Simulation summary

hexagonal KGaSi (P6̄m2)
functional: r2SCAN
cell volume per atom: 27.0 Å³/atom